Simulation summary

CFCO on the (0001) surface of ruthenium | rev-vdW-DF2 | net Bader charge on the adsorbate -0.92 e | work function change on adsorption (one adsorbate per 1.02 nm²) 0.34 eV | highest harmonic wavenumber of the adsorbate 1372 cm-1